DFT results

SnSi$_{5}$Ge$_{6}$ (P2), neutral Si monovacancy (VSi) (site 1 of 3), 24-atom supercell, elemental reference states by HSE06 hybrid DFT (remark: doubtful: it includes the strain energy of another functional's geometry) => defect formation energy 2.96 eV
TaCuGe (Pnma), neutral Ta-on-Cu antisite defect (TaCu), 24-atom supercell, elemental reference states by PET-MAD-S 1.6 (machine-learned potential) => defect formation energy 0.34 eV
Cs$_{2}$BaSn$_{2}$S$_{4}$ (C2/m), neutral Cs monovacancy (VCs), 27-atom supercell, elemental reference states by r2SCAN+SOC (remark: doubtful: it includes the strain energy of another functional's geometry) => defect formation energy 2.37 eV
Mn$_{2}$FeCo$_{5}$B$_{4}$ (Cm), neutral Co monovacancy (VCo) (site 2 of 5), 36-atom supercell, elemental reference states by DFT (PBEsol) => defect formation energy 1.97 eV
La2BiSbTe2 (P-4m2), neutral Te interstitial, 24-atom cell, from the pure elements by WC (remark: doubtful: it includes the strain energy of another functional's geometry) => defect formation energy 2.55 eV
ZrMo2N3 (P63/mcm), neutral Mo vacancy, 36-atom cell, from the pure elements by HSE06 hybrid DFT (remark: doubtful: it includes the strain energy of another functional's geometry) => defect formation energy 1.04 eV
PdCu2 (I4/mmm), neutral Cu vacancy, 27-atom cell, Pd-rich by optPBE-vdW (remark: doubtful: it includes the strain energy of another functional's geometry) => defect formation energy 0.58 eV
In$_{5}$AlN$_{5}$As (P1), neutral In monovacancy (VIn) (site 3 of 5), 24-atom supercell, elemental reference states by DFT (PBEsol) (remark: doubtful: a missing or small moment may come from starting with too little spin, or none) => defect formation energy 4.71 eV
Sc$_{2}$Cu$_{2}$Bi (P4/mbm), neutral N in an interstitial position (N$_{\mathrm{i}}$), 30-atom supercell, elemental reference states by PET-OMat-S (machine-learned potential) (remark: doubtful: it relaxed to a cell whose proportions differ from the given one's by over 8%) => defect formation energy -1.49 eV
MgCoNi2C (P4/mmm), neutral Co-on-Ni antisite, 30-atom cell, from the pure elements by r2SCAN meta-GGA => defect formation energy 0.38 eV
ScCu4P2 (P42/mnm), neutral Sc-on-Cu antisite, 28-atom cell, from the pure elements by DFT-LDA (remark: doubtful: it includes the strain energy of another functional's geometry) => defect formation energy -0.68 eV
ordered W$_{0.5}$Mo$_{4.5}$Ge$_{2}$Si (P1), neutral Mo monovacancy (VMo) (site 5 of 8), 32-atom supercell, elemental reference states by PET-MAD-S 1.6 (machine-learned potential) => defect formation energy 1.50 eV
Zr5P2S4 (R-3m), neutral Zr vacancy (site 2 of 3), 33-atom cell, from the pure elements by r2SCAN+D3(BJ)-ATM => defect formation energy 2.33 eV
PtNiAgAl$_{3}$ (P3m1), neutral native Ag interstitial (Ag$_{\mathrm{i}}$), 24-atom supercell, elemental reference states by DFT (PBEsol) (remark: doubtful: a label or description may not fit the structure that was computed) => defect formation energy 1.57 eV
SrZn4Si3 (P4/mmm), neutral Si-on-Zn antisite, 32-atom cell, from the pure elements by r2SCAN meta-GGA => defect formation energy 1.00 eV
Ba$_{2}$Mg$_{3}$Al (R-3m), neutral native Mg interstitial (Mg$_{\mathrm{i}}$), 24-atom supercell, elemental reference states by DFT-LDA (remark: doubtful: it includes the strain energy of another functional's geometry) => defect formation energy 0.61 eV
MnAl$_{5}$ (P-62m), neutral Al monovacancy (VAl) (next to 10 Al and 2 Mn), 36-atom cell, Mn-rich growth conditions by DFT (PBEsol) (remark: doubtful) => defect formation energy 1.33 eV
HgZn4Se2Te3 (Cm), neutral Se vacancy (next to 1 Hg and 3 Zn), 30-atom cell, from the pure elements by PET-OMat-S+D3(BJ) (machine-learned potential) => defect formation energy 1.44 eV
YSc$_{3}$Cu$_{4}$ (P4/mmm), neutral Sc monovacancy (VSc) (site 2 of 3), 32-atom supercell, elemental reference states by r2SCAN meta-GGA => defect formation energy 1.90 eV
RbSnCl$_{3}$ (R-3), neutral Sn-on-Cl antisite defect (SnCl), 30-atom supercell, elemental reference states by r2SCAN+D3(BJ)-ATM (remark: doubtful: it includes the strain energy of another functional's geometry) => defect formation energy 4.58 eV
ordered In$_{0.5}$Al$_{0.5}$P$_{0.5}$As$_{0.5}$ (P-4m2), neutral As-on-P antisite defect (AsP), 32-atom supercell, elemental reference states by r2SCAN+D3(BJ)-ATM+SOC => defect formation energy 0.11 eV
YSiO (R-3m), neutral O monovacancy (VO), 24-atom supercell, elemental reference states by MACE-MPA-0+D3(BJ) (machine-learned potential) => defect formation energy 6.14 eV
RhCo$_{5}$Pt$_{2}$ (I4/mmm), neutral Rh-on-Co antisite defect (RhCo) (next to 8 Co and 4 Pt), 32-atom supercell, elemental reference states by r2SCAN meta-GGA => defect formation energy 0.06 eV
AuAg2In (I4/mmm), neutral Au vacancy, 36-atom cell, from the pure elements by HSE06 hybrid DFT (remark: doubtful: it includes the strain energy of another functional's geometry) => defect formation energy 0.77 eV